LAK predicts that Y$_{4}$ZrTa$_{3}$As$_{4}$ [C2/m, monoclinic] (remark: doubtful) has a DOS within ~0.4 eV of E$_{F}$ of 0.588 states/eV per atom.
PET-MAD-S 1.6 (machine-learned potential) gives MgSrF$_{2}$ [R$\bar{3}$m, rhombohedral] a Voigt–Reuss–Hill shear modulus of 12.02 GPa, a Hill-averaged Young's modulus of 33.11 GPa, an elastic constant C$_{11}$ of 53.28 GPa, an elastic constant C$_{12}$ of 50.90 GPa, an elastic constant C$_{13}$ of 20.47 GPa and an elastic constant C$_{33}$ of 120.3 GPa.
r2SCAN-L gives HfTaIn$_{4}$ [P4/mmm, tetragonal] (+2% biaxial strain in the (001) plane) a theoretical band gap of 0.00 eV.
optB88-vdW predicts that SrCaRu2SiGe [P4mm] has a DOS within ~0.4 eV of E$_{F}$ of 0.437 states/eV per atom.
HSE12s+SOC predicts that Zr2N [Pnnm] has a DOS within ~0.2 eV of E$_{F}$ of 0.377 states/eV per atom.
rMS-RPBEl predicts that ZrTiCSe [R3m, rhombohedral] has a DOS within ~0.2 eV of E$_{F}$ of 0.180 states/eV per atom and an avg. Fermi velocity v$_{F}$ of 3.372 10⁵ m/s.
HISS predicts that Mg$_{2}$CoCu$_{3}$ [R$\bar{3}$m, rhombohedral] has a compression modulus of 102 GPa.
r2SCAN+D3(BJ) gives Ti$_{2}$IClBr$_{4}$ [Pm, monoclinic] (on the lattice of Zr2IClBr4) (remark: without LO-TO splitting) a highest Γ-point phonon frequency of 355 cm^-1.
HISS predicts that Ca$_{2}$PdIn [Cmmm, orthorhombic] has a DOS within ~0.4 eV of E$_{F}$ of 0.378 states/eV per atom.
PET-MAD-S 1.6 (machine-learned potential) gives CdHg$_{3}$Zn$_{2}$S$_{6}$ [P3m1, trigonal] a lowest Γ-point phonon frequency excluding acoustic modes (imaginary reported as negative) of 18.86 cm^-1, a mean phonon thermal conductivity κ$_{ph}$ at a temperature of 300 K of 0.878 W/mK, a κ$_{lat}$ ⊥ c at 300 K of 1.062 W/mK, a κ$_{L}$,c(300 K) of 0.510 W/mK and a Tr(κ$_{L}$)/3 at 300 K with zero isotopic mass variance of 0.888 W/mK.
r2SCAN meta-GGA predicts that LaAg4Si2 [I4/mmm] has a V/N of 19.1 Å³ per atom.
DFT-LDA gives MgZn$_{2}$S$_{3}$ [P3m1, trigonal] a V/N of 20.0 Å³ per atom.
PET-OMat-S (machine-learned potential) gives ScZrRuPt [F$\bar{4}$3m, cubic] (+1% biaxial strain in the (001) plane) (remark: without LO-TO splitting) a highest Γ-point phonon frequency of 245 cm^-1.
PBEsol+DMFT gives Hf$_{2}$MnRu [Fm$\bar{3}$m, cubic] a long-time d-shell moment in the paramagnet (maximum over sites) of 0.748 μB, a max. instantaneous d moment of 1.981 μB and a quasiparticle mass enhancement of 1.523.
DFT (PBEsol) predicts that Ca$_{3}$Zr$_{2}$TiN$_{6}$ [C2/m, monoclinic] has a Debye temperature Θ$_{D}$ from the average sound velocity of 747.7 K.
rev-vdW-DF2 gives germanium disulfide [P4$_{2}$/nmc, tetragonal] a ΔE (vs. I$\bar{4}$2d phase) of 23.38 meV atom⁻¹.